the gas-phase ligand exchange IrF6 + Al(N(CH3)2)3 → Ir(N(CH3)2)F5 + Al(N(CH3)2)2F by PW6B95-D3(BJ) on a saddle from the learned potential OrbMol-v2 (remark: not checked against measurements; DFT didn't confirm this saddle; strong spin-orbit coupling is left out) => transition-state electronic energy relative to the separated reactants (quartet path, step 1 of 2) -319.5 kJ/mol, transition-state electronic energy relative to the separated reactants (quartet path, step 2 of 2) -309.4 kJ/mol
B on Si's site with added H near the interface of nitrided SiO2 on the polar faces of 4H-SiC, 3.7 Å into the 4H-SiC from interface 1, the Si face, (0001), of 4H-SiC against nitrided SiO2 by HSE (remark: one site in one model; not checked against measurements) => E$_b$ (positive = bound) vs. H_i at 4.9 Å depth in 4H-SiC, E$_F$ = E$_{VBM}$ of 4H-SiC 2.20 eV, binding energy (positive if bound) relative to interstitial H 4.9 Å into the 4H-SiC, Fermi level at mid-gap of 4H-SiC 3.19 eV, H binding energy, interstitial reference 4.9 Å into the 4H-SiC (positive = bound), n-type limit with E$_F$ at the 4H-SiC CBM 0.48 eV